[PET-OMat-S (machine-learned potential)] Ru5Ni [P-6m2]: K0 = 274 GPa